[hybrid DFT (HSE06)] 3C-SiC (F-43m), C on Si's site next to O on C's site, 3C polytype, charge +1, spin 1/2, about C3v symmetry, nucleus: Si with 4 C at 1.87 to 1.92 Å, 2.67 Å from the atom with the most spin, mean of 3 alike (remark: the isotropic part lacks core polarization): isotropic ²⁹Si hyperfine coupling a = -49.5 MHz, axial ²⁹Si hyperfine coupling b (A∥ = a + 2b) = -3.42 MHz
[r2SCAN on HSE06 geometries] diamond cubic Si (Fd-3m, cubic), interstitial calcium atom, charge 0, spin 1, about C3v symmetry, nucleus: Si with 4 Si at 2.35 to 2.36 Å, 5.97 Å from the atom with the most spin, mean of 6 alike (remark: probably depends on the cell's size; the isotropic part lacks core polarization): isotropic ²⁹Si hyperfine coupling a = -9.86 MHz, axial ²⁹Si hyperfine coupling b (A∥ = a + 2b) = -0.24 MHz
[r2SCAN on HSE06 geometries] HfO2 (Pca21), Si on Hf's site next to Zr on Hf's site, charge +1, spin 1/2, about C1 symmetry, nucleus: Si with 6 O at 1.78 to 1.87 Å, part of the defect, 1.78 Å from the atom with the most spin (remark: the electron may be partly the host's own; the isotropic part lacks core polarization): isotropic ²⁹Si hyperfine coupling a = 29.9 MHz, axial ²⁹Si hyperfine coupling b (A∥ = a + 2b) = -0.42 MHz
[DD-PBE0 on HSE06 geometries] alpha-quartz SiO2 (P3221), B on Si's site next to Zr on Si's site, charge 0, spin 1/2, about C1 symmetry, nucleus: Si with 4 O at 1.60 to 1.64 Å, 3.01 Å from the atom with the most spin (remark: the isotropic part lacks core polarization): isotropic ²⁹Si hyperfine coupling a = 13.9 MHz, axial ²⁹Si hyperfine coupling b (A∥ = a + 2b) = -0.48 MHz